DFT results

Calculations on SnPtS4 [P2/m] with HSE06@PBE yield a theoretical band gap of 1.30 eV.
Calculations on HfGa2-type TiAl₂ (0 0 1) (d_slab = 6.0 Å) with revPBE yield a theoretical band gap of 0.00 eV.